| Compound | Symmetry | Case | Theory | Surface energy of the lowest termination of (100) at the O-rich limit [J/m²] |
|---|---|---|---|---|
| CaRh2O4 | Pnma | face: (1 0 0), rich: O | r2SCAN | 1.19 |